DFT results

crystal  case  method  remark  result
m-HfO2  complex of a Ba substitutional on Hf and a W substitutional on Hf, charge -2, spin 1, about C1 symmetry, nucleus: Hf with 7 O at 2.06 to 2.27 Å, 3.41 Å from the atom with the most spin  PBEsol on HSE06 geometries  -  net spin on the atom (in its Voronoi cell) 0.007 electrons
clean AlAs(001)-c(4×4)β  reaction Ga(CH3)3(g) → Ga(CH3)2* + CH3* (dissociative adsorption) at the two atoms of one dimer (bare As and bare As), the dimer is the middle one of its block, 1.28 nm² cell  r2SCAN+rVV10  -  length of the new Ga-As bond in the product 2.49 Å; length of the new C-As bond in the product 1.96 Å
gas-phase reaction of RhCl(CO)2 with CH3C(O)OH to form Rh(CH3C(O)O)(CO)2 by proton transfer and HCl elimination  -  PW6B95-D3(BJ)//ωB97X-D3(BJ)  the same calculation in ωB97M-V missed its lab check on transition metals' reaction enthalpies  reaction enthalpy at 298 K -36.6 kJ/mol
Si(001)-(2×1) with all other surface sites capped by H  reaction Sb(CH3)3(g) → Sb(CH3)2* + CH3* (dissociative adsorption) at neighbouring atoms of two dimers in one row (bare Si and bare Si), 2.36 nm² cell  transition-state theory on r2SCAN+rVV10  this method missed its lab check on barriers  log10 of the rate constant of crossing the barrier in s⁻¹ (from the adsorbed state, 400 °C) 3.0; log10 of the rate constant of crossing the barrier in s⁻¹ (from the adsorbed state, 600 °C) 5.3; log10 of the rate constant of crossing the barrier in s⁻¹ (from the adsorbed state, 800 °C) 6.7; log10 of the rate constant of crossing the barrier in s⁻¹ (from the adsorbed state, 1000 °C) 7.6